DFT results

| Formula | System | Theory | Remark | Result |
|---|---|---|---|---|
| amorphous SiO2 surface with an OH density of 4.1 nm⁻² | reaction O-H* + HfCp(NMe2)3 → O-Hf(C5H5)(NMe2)2* + HNMe2 (HfCp(NMe2)3 = (cyclopentadienyl)tris(dimethylamido)hafnium) at a full inhibitor layer of (dimethylamino)dimethyl(octyl)silane (bound by SiMe2(nOct)(NMe2) + H* → SiC10H23* + C2H7N; 2.8 per nm²), less one molecule per cell,, surface cell area 1.45 nm², p = 10 Pa | transition-state theory on ωB97M-V//r²SCAN+rVV10 | not checked against measurements; an unconfirmed saddle; one patch of a glass that a learned potential made; the reference layer relaxed to a lower form; the slab has a lower form; with estimated vibrations | activation energy for reaction out of the adsorbed state from the Arrhenius equation at 250 °C 0.83 eV; log10(k/s⁻¹) from the adsorbed state at 250 °C 1.3; common logarithm of the rate coefficient for the reverse process (per second) at 250 °C 3.3; log10 of the reactive uptake coefficient at 250 °C -9.3 |
| amorphous Si3N4 with surface densities of 4.3 NH2 and 4.3 NH per nm² | reaction N-H* + Ru(EtCp)2 → N-Ru(EtCp)* + EtCpH (Ru(EtCp)2 = bis(ethylcyclopentadienyl)ruthenium) at a full inhibitor layer of octylphosphonic acid (bound by OctPO3H2 + NH2* → PC8H18O3* + NH3; 4.3 per nm²), less one molecule per cell,, surface cell area 1.16 nm², p = 10 Pa | transition-state theory on ωB97M-V//r²SCAN+rVV10 | not checked against measurements; from a constrained structure, not a true saddle; its edge-sharing tetrahedra may be unusually reactive; one patch of a glass that a learned potential made; the final products' energy is unknown; the reference layer relaxed to a lower form; the slab has a lower form; with estimated vibrations | log10 of the net turnover frequency in s⁻¹ at 150 °C, neglecting competing reactions -75.9; log10 of the net turnover frequency in s⁻¹ at 250 °C, neglecting competing reactions -61.7; log10 of the net turnover frequency in s⁻¹ at 350 °C, neglecting competing reactions -52.0 |
| amorphous HfO2 with 6.7 OH per nm² | reaction O-H* + HfCl4 → O-HfCl3* + HCl at a full inhibitor layer of phenylphosphonic acid (bound by PhPO3H2 + OH* → PC6H5O3* + H* + H2O; 3.3 per nm²), less one molecule per cell,, 1.19 nm² cell | ωB97M-V//r²SCAN+rVV10 | not checked against measurements; from a constrained structure, not a true saddle; one patch of a glass that a learned potential made; the true top may be higher | ETS relative to the separated reactants -0.42 eV; energy barrier with respect to the adsorbed state 1.38 eV; shift of the transition-state energy by the inhibitor, inhibited less uninhibited surface, each at its best site 1.18 eV |
| clean copper (111) surface | bis(ethylcyclopentadienyl)ruthenium adsorbed on a full inhibitor layer of imidazole (bound by imidazole → C3H3N2* + ½ H2; 6.1 per nm²), 1.48 nm² supercell | optB88-vdW//r²SCAN+rVV10 | not checked against measurements | energy change on adsorption of the intact molecule (negative if bound) -0.84 eV |
| bare W(110) | reaction WF6 → WF5* + F* at a full inhibitor layer of aniline (bound by aniline → C6H6N* + ½ H2; 2.7 per nm²), 1.48 nm² cell, gas at 10 Pa | transition-state theory on r²SCAN+rVV10 | not checked against measurements; from a constrained structure, not a true saddle; the adsorbed precursor is ionized, so this holds only at about one per cell; the inhibitors move aside, over an unknown barrier; the top may be a constrained point on the way into the layer; with estimated vibrations | log10 of the pre-exponential factor for the reaction from the adsorbed state in s⁻¹ at 400 °C 12.2; log10(k/s⁻¹) from the adsorbed state at 400 °C 9.6 |
| bare c-TaN(100) (distorted) | MoCl5 adsorbed on a full inhibitor layer of 3-hexyne (bound by hexyne → C6H9* + ½ H2; 3.2 per nm²), 1.54 nm² supercell | transition-state theory on rev-vdW-DF2//r²SCAN+rVV10 | not checked against measurements; each molecule is taken to wait as the bound ion; its electronic state is in doubt; the adsorbed precursor is ionized, so this holds only at about one per cell; the ideal slab's distortion is peculiar to this cell; with estimated vibrations | kB T² d ln k_des/dT for molecular desorption at 400 °C 1.26 eV; 250 °C rate constant for desorption as the intact molecule, as log10(k/s⁻¹) 4.6; 400 °C rate constant for desorption as the intact molecule, as log10(k/s⁻¹) 7.4; 550 °C rate constant for desorption as the intact molecule, as log10(k/s⁻¹) 9.1 |
| hydroxylated hexagonal La2O3(0001) slab with a surface OH concentration of 10.0 nm⁻² | reaction [C6H6N]* + Ru(EtCp)2 → EtCp* + [C6H6N]Ru(EtCp) (Ru(EtCp)2 = bis(ethylcyclopentadienyl)ruthenium) at a full inhibitor layer of aniline (bound by aniline + OH* → C6H6N* + H2O; 3.3 per nm²), less one molecule per cell,, surface cell area 1.20 nm², p = 10 Pa | transition-state theory on r²SCAN+rVV10 | not checked against measurements; from a constrained structure, not a true saddle; the constraint may raise the top; the slab has a lower form; the surface has many forms, and lower ones may exist; the true top may be higher; with estimated vibrations | log10 of the pre-exponential factor for the reaction from the adsorbed state in s⁻¹ at 250 °C 12.8; log10(k/s⁻¹) from the adsorbed state at 250 °C -27.9 |
| wurtzite CoO(0001) with 5.7 bridging OH per nm² (a model of native cobalt oxide) | reaction O-H* + Ru(tmm)(CO)3 → O-Ru(CO)3(tmm·H)* (Ru(tmm)(CO)3 = tricarbonyl(trimethylenemethane)ruthenium) at a full inhibitor layer of aniline (bound by aniline + OH* → C6H6N* + H2O; 3.6 per nm²), 1.40 nm² supercell | optB88-vdW//r²SCAN+rVV10 | not checked against measurements; from a constrained structure, not a true saddle; the true top may be higher; this method nearly closes the oxide's gap | ETS relative to the separated reactants 1.97 eV; energy barrier with respect to the adsorbed state 2.78 eV; shift of the transition-state energy by the inhibitor, inhibited less uninhibited surface, each at its best site 1.80 eV |